Calculations on Si: silicon with 1 Ga added and 3 Si removed, structure 058b03 with PBEsol yield an energy change from the start of -0.05 eV.